DFT results

amorphous Al2O3 with 7.2 OH per nm², reaction C2H5S2* + H* → ethanedithiol at a full inhibitor layer of 1,2-ethanedithiol (bound by ethanedithiol + OH* → C2H5S2* + H2O; 2.7 per nm²), 1.11 nm² cell
functional: transition-state theory on optB88-vdW//r2SCAN+rVV10
remark: r2SCAN+rVV10 missed its lab check on layers' densities and losses; one patch of a glass that a learned potential made; the loss may only thin the layer; the reference surface relaxed to a lower form; the slab has a lower form
log₁₀ of the net reaction rate per surface site (s⁻¹) at 150 °C, side reactions ignored: 3.8
log₁₀ of the net reaction rate per surface site (s⁻¹) at 250 °C, side reactions ignored: 6.5
log₁₀ of the net reaction rate per surface site (s⁻¹) at 350 °C, side reactions ignored: 8.2
log₁₀ of the net reaction rate per surface site (s⁻¹) at 450 °C, side reactions ignored: 9.5

reaction of [Hf(OH)6]²⁻ with H2O2 in water to give [Hf(O2)(OH)4(H2O)]²⁻ and H2O, ligand, in any protonation state: peroxide
functional: ωB97M-V/SMD//B3LYP-D4 with no outer waters
remark: not checked against measurements, and ωB97M-V/SMD's mean absolute error on binding constants is 8.1 log units
log10 equilibrium constant (25 °C): 2.8
standard reaction Gibbs energy at 25 °C: -16.2 kJ/mol

HfO2 on gallium-terminated (001) GaAs, Ga atom (bonded to 1 H at 1.55 Å, 1 O at 1.87 Å and 2 As at 2.43 to 2.44 Å; 0.6 Å into the GaAs from the interface) in a stack
functional: r2SCAN ΔSCF on HSE06 geometries
remark: atoms' shifts narrowly missed their lab check; one small model of the interface
ΔBE(Ga 2p) vs. the GaAs interior mean: -0.22 eV

Bi3 cluster adsorbed on the bare (100) surface of distorted cubic TaN, most stable configuration found, no reaction with the surface
functional: PBEsol
remark: the same calculation in r2SCAN+rVV10 missed its lab check; a soft, vacancy-free slab, unlike the real crystal
energy gain per atom on clustering of isolated adatoms (positive if clustering is favorable): 0.33 eV
adatom detachment energy (one atom, final state an isolated adatom): 0.59 eV
energy released per atom on forming the adsorbed cluster from free gas-phase atoms (positive if exothermic): 3.30 eV